Computed values

At the hybrid DFT (HSE06) level, NbAuLi (Cmme) (on the lattice of NbAuAg) shows a calculated band gap Eg of 0.00 eV. According to HSEsol, Ag2ZnSnTe4 (I-4) has a CBM effective mass of 0.09 m_e. At the DFT (r2SCAN) level, TiWTa2C4 (Amm2, #38) shows a mean atomic volume of 11.1 Å^3/atom. According to DSH, Au2CdF8 (C2/m, #12) has a calculated band gap Eg of 6.32 eV.